Calculations on BaAg6O4 (Pnna, #52) with r2SCAN meta-GGA yield a highest phonon frequency ω_max of 537 cm⁻¹, a frequency of the highest longitudinal optical (LO) mode at the Γ point of 537 cm⁻¹, a ⟨ωph⟩ of 198 cm⁻¹, a Debye temperature from the first moment of the phonon density of states of 380 K, a largest gap in the vibrational density of states (VDOS) of 72 cm⁻¹ and a vibrational zero-point energy of 36.8 meV atom⁻¹.